hydroxylated monoclinic HfO2(-111), with 2.3 terminal OH and 2.3 bridging OH per nm², Hf atom (in C12H14Hf; bonded to 10 C, and to 2 O of the surface) of the adsorbed product of the step O-H* + O-Hf(MeCp)2(OMe)* → (O)2Hf(MeCp)2* + MeOH (earlier: Hf(MeCp)2Me(OMe) binds at O-H and loses Me as CH4), coverage 0.76 per nm²
functional: PBEsol ΔSCF on r2SCAN+rVV10 geometries
remark: its lab check passed, but had no case like this; the product may have lower forms; less sure for a transition metal in a compound
ΔBE(Hf 4f7/2) vs. the substrate peak: 0.00 eV